Calculated properties

wurtzite GaN, bromine at the nitrogen position, charge +2, no free-carrier scattering, 1e20 defects/cm³, averaged over directions by PBEsol (partly with r2SCAN force constants) + T-matrix and Boltzmann transport (remark: the same calculation in r2SCAN missed its lab check on dopants that give free carriers; the defect's scattering is probably a little low) -> relative lowering of the 300 K lattice thermal conductivity 59 %, defect contribution to the thermal resistivity at 300 K 6.3 m K/kW
periclase (MgO), bromine at the oxygen position, charge +1, no free-carrier scattering, 1e20 defects/cm³ by HSE06 (partly with r2SCAN force constants) + T-matrix and Boltzmann transport (remark: the same calculation in r2SCAN missed its lab check on dopants that give free carriers; the defect's scattering is probably a little low) -> relative lowering of the 300 K lattice thermal conductivity 30 %, defect contribution to the thermal resistivity at 300 K 7.7 m K/kW
cubic GaAs, sodium interstitial defect, charge +1, no free-carrier scattering, 1e20 defects/cm³ by PBEsol (partly with r2SCAN force constants) + T-matrix and Boltzmann transport (remark: the same calculation in r2SCAN missed its lab check on dopants that give free carriers; the defect's scattering is probably a little low) -> relative lowering of the 300 K lattice thermal conductivity 23 %, defect contribution to the thermal resistivity at 300 K 8.2 m K/kW
cubic In2O3, lithium at the indium position, C2-symmetric In site, charge -2, no free-carrier scattering, 1e20 defects/cm³ by HSE06 (partly with r2SCAN force constants) + T-matrix and Boltzmann transport (remark: the same calculation in r2SCAN missed its lab check on dopants that give free carriers; the defect's scattering is probably a little low; the change in the bonds probably reaches beyond the atoms calculated; rough, as an atom is too loosely held to be harmonic) -> relative lowering of the 300 K lattice thermal conductivity 21 %, defect contribution to the thermal resistivity at 300 K 21 m K/kW
zinc-blende InAs, tellurium at the arsenic position, charge +1, no free-carrier scattering, 1e20 defects/cm³ by r2SCAN + T-matrix and Boltzmann transport (remark: this method missed its lab check on dopants that give free carriers; the defect's scattering is probably a little low; the host's gap nearly or wholly closes in this functional) -> relative lowering of the 300 K lattice thermal conductivity 28 %, defect contribution to the thermal resistivity at 300 K 16 m K/kW
Ga1 In1 O4 Zn1 (space group R3m, rhombohedral), gold at the gallium position, ordered model, neutral, 1e20 defects/cm³, averaged over directions by PBEsol (partly with r2SCAN force constants) + T-matrix and Boltzmann transport (remark: the same calculation in r2SCAN missed its lab check; the real, disordered material conducts heat much less well; probably a little high, from the phonon mesh) -> relative lowering of the 300 K lattice thermal conductivity 31 %, defect contribution to the thermal resistivity at 300 K 19 m K/kW
diamond-cubic Ge, bismuth at a substitutional site, charge +1, no free-carrier scattering, 1e20 defects/cm³ by r2SCAN + T-matrix and Boltzmann transport (remark: this method missed its lab check on dopants that give free carriers) -> relative lowering of the 300 K lattice thermal conductivity 40 %, defect contribution to the thermal resistivity at 300 K 11 m K/kW
monoclinic HfO2, fluorine at the oxygen position, threefold O site, charge -1, no free-carrier scattering, 1e20 defects/cm³, averaged over directions by HSE06 (partly with r2SCAN force constants) + T-matrix and Boltzmann transport (remark: the same calculation in r2SCAN missed its lab check on dopants that give free carriers; the defect's scattering is probably a little low; the change in the bonds probably reaches beyond the atoms calculated; the host's anharmonic force constants fit less well than usual) -> relative lowering of the 300 K lattice thermal conductivity 12 %, defect contribution to the thermal resistivity at 300 K 10 m K/kW
alpha-BeO, fluorine at the oxygen position, charge +1, no free-carrier scattering, 1e20 defects/cm³, averaged over directions by PBEsol (partly with r2SCAN force constants) + T-matrix and Boltzmann transport (remark: the same calculation in r2SCAN missed its lab check on dopants that give free carriers; the defect's scattering is probably a little low) -> relative lowering of the 300 K lattice thermal conductivity 33 %, defect contribution to the thermal resistivity at 300 K 1.3 m K/kW
zinc-blende Ge0.5Si0.5 (space group F-43m, cubic), antimony at the silicon position, ordered model, charge +1, no free-carrier scattering, 1e20 defects/cm³ by r2SCAN + T-matrix and Boltzmann transport (remark: this method missed its lab check on dopants that give free carriers; the real, disordered material conducts heat much less well) -> relative lowering of the 300 K lattice thermal conductivity 59 %, defect contribution to the thermal resistivity at 300 K 11 m K/kW
wurtzite ZnO (space group P63mc, hexagonal), arsenic at the zinc position, charge +3, no free-carrier scattering, 1e20 defects/cm³, averaged over directions by PBEsol (partly with r2SCAN force constants) + T-matrix and Boltzmann transport (remark: the same calculation in r2SCAN missed its lab check on dopants that give free carriers; the defect's scattering is probably a little low) -> relative lowering of the 300 K lattice thermal conductivity 45 %, defect contribution to the thermal resistivity at 300 K 17 m K/kW
tetragonal rutile SnO2, oxygen monovacancy (V_O), neutral, 1e20 defects/cm³, averaged over directions by PBEsol (partly with r2SCAN force constants) + T-matrix and Boltzmann transport (remark: the same calculation in r2SCAN missed its lab check; a lower structure may have been missed; this charge state may not be the stable one) -> relative lowering of the 300 K lattice thermal conductivity 42 %, defect contribution to the thermal resistivity at 300 K 19 m K/kW
zinc-blende BN, titanium at the boron position, charge +1, no free-carrier scattering, 1e20 defects/cm³ by HSE06 (partly with r2SCAN force constants) + T-matrix and Boltzmann transport (remark: the same calculation in r2SCAN missed its lab check on dopants that give free carriers; the defect's scattering is probably a little low; from a small supercell, whose images affect the defect strongly) -> relative lowering of the 300 K lattice thermal conductivity 62 %, defect contribution to the thermal resistivity at 300 K 1.8 m K/kW
2H-AlN, molybdenum interstitial defect, neutral, 1e20 defects/cm³, averaged over directions by HSE06 (partly with r2SCAN force constants) + T-matrix and Boltzmann transport (remark: the same calculation in r2SCAN missed its lab check; from a small supercell, whose images affect the defect strongly) -> relative lowering of the 300 K lattice thermal conductivity 64 %, defect contribution to the thermal resistivity at 300 K 5.3 m K/kW
4H-SiC, germanium at the silicon position, 4H polytype, hexagonal (h) Si site, neutral, 1e20 defects/cm³, averaged over directions by PBEsol (partly with r2SCAN force constants) + T-matrix and Boltzmann transport (remark: the same calculation in r2SCAN missed its lab check) -> relative lowering of the 300 K lattice thermal conductivity 50 %, defect contribution to the thermal resistivity at 300 K 2.3 m K/kW
cubic diamond (C), silicon interstitial defect, neutral, 2 unpaired electrons, 1e20 defects/cm³ by HSE06 (partly with r2SCAN force constants) + T-matrix and Boltzmann transport (remark: the same calculation in r2SCAN missed its lab check; leaves out scattering by the defect's spin or reorientation; from a small supercell, whose images affect the defect strongly) -> relative lowering of the 300 K lattice thermal conductivity 76 %, defect contribution to the thermal resistivity at 300 K 1.2 m K/kW
alpha-Al2O3 (space group R-3c), C on O's site, charge -2, no free-carrier scattering, 1e20 defects/cm³, averaged over directions by HSE06 (partly with r2SCAN force constants) + T-matrix and Boltzmann transport (remark: the same calculation in r2SCAN missed its lab check on dopants that give free carriers; the defect's scattering is probably a little low; the change in the bonds probably reaches beyond the atoms calculated) -> relative lowering of the 300 K lattice thermal conductivity 14 %, defect contribution to the thermal resistivity at 300 K 4.2 m K/kW
AlSb (space group F-43m), Cu on Al's site, charge -2, no free-carrier scattering, 1e20 defects/cm³ by PBEsol (partly with r2SCAN force constants) + T-matrix and Boltzmann transport (remark: the same calculation in r2SCAN missed its lab check on dopants that give free carriers; the defect's scattering is probably a little low) -> relative lowering of the 300 K lattice thermal conductivity 31 %, defect contribution to the thermal resistivity at 300 K 11 m K/kW
zinc-blende InP (space group F-43m, cubic), beryllium at the indium position, charge -1, no free-carrier scattering, 1e20 defects/cm³ by PBEsol (partly with r2SCAN force constants) + T-matrix and Boltzmann transport (remark: the same calculation in r2SCAN missed its lab check on dopants that give free carriers; the defect's scattering is probably a little low) -> relative lowering of the 300 K lattice thermal conductivity 50 %, defect contribution to the thermal resistivity at 300 K 20 m K/kW
diamond cubic Si (space group Fd-3m), Y on Si's site, charge -1, Y relaxed off the site, no free-carrier scattering, 1e20 defects/cm³ by HSE06 (partly with r2SCAN force constants) + T-matrix and Boltzmann transport (remark: the same calculation in r2SCAN missed its lab check on dopants that give free carriers; from a small supercell, whose images affect the defect strongly; rough, as an atom is too loosely held to be harmonic) -> relative lowering of the 300 K lattice thermal conductivity 75 %, defect contribution to the thermal resistivity at 300 K 18 m K/kW
cubic BAs (space group F-43m, cubic), fluorine at the arsenic position, charge +1, 1 unpaired electron, F relaxed off the site, no free-carrier scattering, 1e20 defects/cm³ by PBEsol (partly with r2SCAN force constants) + T-matrix and Boltzmann transport (remark: the same calculation in r2SCAN missed its lab check on dopants that give free carriers; leaves out scattering by the defect's spin or reorientation; from a small supercell, whose images affect the defect strongly) -> relative lowering of the 300 K lattice thermal conductivity 93 %, defect contribution to the thermal resistivity at 300 K 11 m K/kW
β-Ga2O3 (space group C2/m, monoclinic), arsenic at the oxygen position, threefold (two tetrahedral Ga neighbors) O site, charge +1, no free-carrier scattering, 1e20 defects/cm³, averaged over directions by PBEsol (partly with r2SCAN force constants) + T-matrix and Boltzmann transport (remark: the same calculation in r2SCAN missed its lab check on dopants that give free carriers; the defect's scattering is probably a little low; probably a little high, from the phonon mesh) -> relative lowering of the 300 K lattice thermal conductivity 25 %, defect contribution to the thermal resistivity at 300 K 20 m K/kW
β-Si3N4 (space group P63/m, hexagonal), oxygen at the nitrogen position, 2c (on the threefold axis) N site, charge +1, no free-carrier scattering, 1e20 defects/cm³, averaged over directions by PBEsol (partly with r2SCAN force constants) + T-matrix and Boltzmann transport (remark: the same calculation in r2SCAN missed its lab check on dopants that give free carriers; the defect's scattering is probably a little low; this method makes the pure crystal's conductivity far too high; a defect's relative effect may be much too large) -> relative lowering of the 300 K lattice thermal conductivity 8.1 %
zinc-blende BP (space group F-43m, cubic), tin at the phosphorus position, charge -1, no free-carrier scattering, 1e20 defects/cm³ by HSE06 (partly with r2SCAN force constants) + T-matrix and Boltzmann transport (remark: the same calculation in r2SCAN missed its lab check on dopants that give free carriers) -> relative lowering of the 300 K lattice thermal conductivity 70 %, defect contribution to the thermal resistivity at 300 K 4.3 m K/kW